Simulation summary

RPBE run on Mo monomer on W(110) with a quarter of the first-layer atoms replaced by Ag (remark: not checked against measurements; the added element's arrangement is assumed) finished: ΔE_hop, easy direction = 1.897 eV, Ea for exchange with a surface atom = 1.374 eV
r²SCAN+rVV10 run on pseudomorphic Au on Zr(0001) (remark: this method missed its lab check on wetting; the slab's magnetism may be an artefact) finished: energy cost per film atom of growing monolayer 1 from strain-free bulk metal (negative when wetting is favoured) = -0.88 eV, per-atom energy of added monolayer 2 with the unstrained bulk metal as zero = 0.21 eV, per-atom energy of added monolayer 3 with the unstrained bulk metal as zero = 0.26 eV, Δγ for the first monolayer, bulk-metal reference = -1.55 J/m², binding energy per atom of the first monolayer relative to free atoms (positive = bound) = 4.69 eV, energy change per atom on swapping the first monolayer with the substrate's outermost layer = 0.43 eV
r²SCAN+rVV10 run on polar Pca2₁ HfO2 with cation-site fractions of 12.5% Sc and 12.5% Ta, cell and ions relaxed to zero stress, single Hf24Sc4Ta4O64 SQS cell finished: cell volume normalised by the number of cation sites = 32.71 Å³, average polar anion displacement relative to the fluorite structure = 0.285 Å
r2SCAN meta-GGA run on bixbyite indium sesquioxide [#206], Cl_O finished: closest chlorine–indium distance, charge state +1 = 2.40 Å, off-center displacement of Cl (charge state +1) = 0.32 Å
r2SCAN meta-GGA run on monoclinic P21/c HfO2 with 12.5% cation-site Nd doping and 3.12% of O sites vacant for charge compensation, cell and ions relaxed to zero stress, single Hf28Nd4O62 SQS cell finished: tr(ε^S)/3 (static, relative) = 18.3, ε_min^S (static, smallest principal value) = 15.7, middle eigenvalue of the static dielectric tensor at fixed strain = 18.8, largest principal static dielectric constant at fixed strain = 20.3
scalar-relativistic PBE0 run on isolated system of one neutral carbon atom and one neutral yttrium atom, lowest electronic state found, relative to the separated-atom limit (remark: not checked against measurements) finished: interaction potential at an internuclear distance of 1.5 Å = -0.817 eV, interaction potential at an internuclear distance of 1.6 Å = -2.233 eV
HISS run on monoclinic hafnium dioxide [#14], Nb_Hf, μ_tot(q = +1) = 0 μB, μ_tot(q = 0) = 1 μB (remark: such barriers missed their lab check, and real ones can be far lower) finished: classical thermal barrier for electron capture from the 1D configuration-coordinate model, starting charge state +1 = 0.51 eV, Marcus barrier for electron capture in charge state +1 = 0.52 eV
PBE0-D3(BJ)/SMD//B3LYP-D4 run on Si–O bond cleavage in Si(OSiH3)2(OH)-OSiH3 (a cluster model of SiO2) by HF in aqueous solution, 1 M etchant, 3 more waters treated explicitly, associative channel (remark: this method missed its lab check) finished: ΔG(separated reactants → reactant complex) at 25 °C = 22.2 kJ/mol, Gibbs free energy of the first transition state (Si-F bond formation and 2 H transfers) relative to the separated reactants at 25 °C = 63.3 kJ/mol, ΔG for forming the first intermediate, an adduct, from the separate reactants at 25 °C = 52.0 kJ/mol, relative free energy at 25 °C of the adduct formed as the second intermediate, with the sum of the isolated reactants set to zero = 48.4 kJ/mol, relative Gibbs energy of the post-reaction complex (25 °C, separated reactants as zero) = 17.2 kJ/mol
RPBE//r²SCAN+rVV10 run on initially bare β-Si3N4(10-10), after replacing 2 N by 3 O at 1.5 places per nm², 1.32 nm² cell (remark: a rebuilt layer, which a real surface needn't reach) finished: change in vacuum level on surface modification, aligned to the potential in the slab interior = -0.34 eV
HSE06 hybrid DFT run on rutile germanium oxide [#136], C_O finished: zero-phonon transition energy for hole capture by the q = -1 defect = 2.12 eV, Franck-Condon shift dFC for capture of a hole by a center of charge -1 = 0.90 eV, average phonon energy for hole capture in charge state -1 = 74 meV, S (Huang–Rhys, lower bound) for h⁺ capture at q = -1 = 12.0, classical hole capture barrier (q = -1) = 0.42 eV, peak emission energy Eem for hole capture at charge -1 (if radiative) = 1.22 eV
r2SCAN meta-GGA run on C-type yttrium(III) oxide, nearest-neighbor F_O–H_i pair, charge state 0 (remark: such values missed their lab check) finished: initial-state O 1s core-level shift (CLS, binding-energy scale) from pristine bulk for one atom in the shell 4.5 Å from the defect center, higher in value of the shell's 2 site classes = 0.17 eV, ΔEB(O 1s) relative to the perfect crystal (initial state, mean of 2 atoms 5.6 Å from the defect centre) = 0.20 eV, O 1s binding energy shift relative to defect-free bulk in the initial-state approximation (single atom 6.0 Å from the defect centre) = 0.17 eV
r²SCAN+rVV10 run on amorphous SiOCN with 11 at.% H (Si40O40N18C10H14 model), reaction Si-N + H2O → Si-OH + H-N of one molecule with one Si-N bond, at one 1.73 Å bond between the attacked Si (bonded to 2 O, 1 N, 1 C) and the leaving N (bonded to 3 Si, at 107° and 135° to the bond), selected for its low transition state (remark: this method missed its lab check on reaction energies; the glass is a bond-switching model; the attacked bond doesn't fully break) finished: reaction energy ΔE referenced to the isolated molecule and the bare glass, negative if favorable = 0.21 eV
PBE0-D3(BJ)/SMD//B3LYP-D4 run on aqueous cleavage of the In-O bond of In(OH)2(H2O)-OSi(OH)3 (a cluster model of a silicate of In) by water, +3 explicit H2O, pure H2O, hydrolysis (remark: this method missed its lab check; the change with temperature is unreliable; the metal has fewer neighbors than in many solids, so may react far more easily than its film; the metal may hold too few waters; ωB97M-V's barriers on metals are below measured ones; forms with a further bridge, which can be much lower, were left out) finished: log10 of the Eyring rate constant per bond (s⁻¹) in pure water at 80 °C = 8.1, log10 of the Eyring rate constant per bond (s⁻¹) in pure water at 160 °C = 8.9
transition-state theory on optB88-vdW//r²SCAN+rVV10 run on clean platinum (111) surface, reaction Hf(NMe2)4 → C8H23HfN4* + H* (by C-H scission; Hf(NMe2)4 = tetrakis(dimethylamido)hafnium) at a full inhibitor layer of aniline (bound by aniline → aniline*; 1.8 per nm²), 10 Pa gas pressure, 1.67 nm² cell (remark: not checked against measurements; assumes that the H is carried off; with estimated vibrations) finished: log10 of the site-normalised net rate (s⁻¹) at 150 °C, parallel reactions not considered = -2.3, log10 of the site-normalised net rate (s⁻¹) at 250 °C, parallel reactions not considered = -3.1, log10 of the site-normalised net rate (s⁻¹) at 350 °C, parallel reactions not considered = -3.5
transition-state theory on r²SCAN+rVV10 (no better than guessing on published processes) run on clean Ru(0001) vs. methylated amorphous SiO2 as a proxy for SiOCH, with Si-CH3 and OH densities of 2.8 and 1.4 nm⁻², initial uptake of bis(cyclopentadienyl)ruthenium after the inhibitor butylphosphonic acid (100 Pa; a full layer wherever it stays), P_prec = 10 Pa (remark: this method missed its lab check on sticking probabilities; first steps on ideal surfaces, not a film's selectivity; one patch of a glass that a learned potential made; the slab may have a lower form; this approach missed its lab check on selectivity; uptake on Ru(0001) is rough) finished: log10(R_Ru(0001)/R_SiOCH) for uptake at 150 °C = -36.4, log10(R_Ru(0001)/R_SiOCH) for uptake at 250 °C = -29.5
r²SCAN+rVV10 run on a free-standing (100) film of 6 cation layers cut from rutile (P42/mnm) TiO2, at -2% biaxial strain, bare (remark: not checked against measurements) finished: avg. bond length of surface O (CN = 2) = 1.83 Å, average net atomic charge (Bader) of surface oxygen with 2 cation neighbors = -1.06 e, avg. bond length of surface O (CN = 3) = 1.97 Å, average net atomic charge (Bader) of surface oxygen with 3 cation neighbors = -1.20 e